Calculated properties

B₄Bi₂O₁₀Sr (P1̄)
functional: r²SCAN
cell volume per atom: 12.3 A^3/atom

AsLiMn (P4/nmm)
functional: HSE
high-frequency relative permittivity: 7.81
index of refraction: 2.79
birefringence Δn: 0.228
below-gap reflectance: 0.224
α_el: 9.03 Å³ per formula unit

AlF₆PdRb (Pnma)
functional: r²SCAN
Al a-axis RMS displacement at 298 K: 0.100 Å
u_rms(Al) along b at 298 K: 0.070 Å
298 K rms displacement ⟨u_c²⟩^(1/2) of aluminum atoms: 0.085 Å
F a-axis RMS displacement at 298 K: 0.136 Å
u_rms(F) along b at 298 K: 0.135 Å
298 K rms displacement ⟨u_c²⟩^(1/2) of fluorine atoms: 0.130 Å

gallium monoxide (P4₁2₁2)
functional: r²SCAN
NLO coefficient d_powder: 0.00 pm/V
maximum second-order NLO coefficient d for co-polarized fundamental and SH waves: 0.00 pm/V